{"formula": "Gd2MnIrB4", "sg": "P21/m", "xc": "r2SCAN+rVV10", "highest magnetic moment on any atom [μB]": 7.06, "magnetic polarization J [T]": 1.37, "absolute DOS spin polarization at E_F [%]": 74, "energy gain of the FM state over the most stable alternative spin configuration [meV per magnetic atom]": -74}